DFT results

r2SCAN predicts that Ti substituting for Al (site 1 of 2) in orthorhombic Al<sub>2</sub>AsIn<sub>4</sub>P<sub>5</sub> [Pmm2, #25] (1/4 substitution) has a calculated ε(lowest unoccupied) − ε(highest occupied) of 0.416 eV.

HISS predicts that orthorhombic CoSnTi [Pnma, #62] has a calculated band gap of 0.00 eV.